Calculated properties

## β-Si3N4(0001) surface with 6.0 OH/nm² and 6.0 NH/nm², one impact of a neutral 25 eV Ar atom, incident along the normal, on a line that passes 1.51 Å from H 1.1 Å above the top and 0.44 Å from H 0.5 Å above the top, slab at 0 K, at the moment of the greatest force on the projectile
r²SCAN+rVV10 on r²SCAN geometries results
remark: not checked against measurements; one trajectory, not a mean
potential energy (relative to the slab at rest and the projectile far away): 9.71 eV

## GaN(0001) surface with Cl at three-quarter coverage with respect to the top Ga layer, one impact of a neutral 5 eV H atom, along the normal, aimed 0.1 Å from the highest Ga atom, closest distance of the line 1.78 Å to Cl 1.8 Å above the top and 1.85 Å to Cl 1.8 Å above the top, with the slab at 0 K, when the force on the projectile is greatest
r²SCAN+rVV10 on r²SCAN geometries results
remark: not checked against measurements; one trajectory, not a mean
potential energy (relative to the slab at rest and the projectile far away): 4.67 eV

## pristine copper (100) surface, one impact of a neutral 25 eV Ar atom, θi = 0° from the normal, aim point 0.1 Å off the topmost Cu, impact parameter b = 0.10 Å (top Cu) and 1.69 Å (Cu, 1.8 Å deep), T_slab = 0 K, at peak projectile force F_max
r²SCAN+rVV10 on r²SCAN geometries results
remark: not checked against measurements; one trajectory, not a mean
potential energy (relative to the slab at rest and the projectile far away): 15.84 eV

## (2×1)-O phase on Mo(110), with half a monolayer of O in threefold hollow sites, one impact of a neutral 35 eV Ar atom, normal incidence, aimed at a point 0.1 Å from the middle of the widest gap between the top atoms, trajectory passing 1.57 Å from a Mo atom 0.1 Å below the top and 1.60 Å from a Mo atom 0.1 Å below the top, slab at 0 K, at peak force on the projectile
PBEsol on r²SCAN geometries results
remark: not checked against measurements; one trajectory, not a mean
potential energy (relative to the slab at rest and the projectile far away): 17.03 eV